## monoclinic Ga4Al2SbP2N3 [Pm, monoclinic]
BLYP results
remark: doubtful: it includes the strain energy of another functional's geometry
energy of mixing from Ga4Al2P3N3 and Ga4Al2Sb3N3 in the Pm structure: 89.92 meV/atom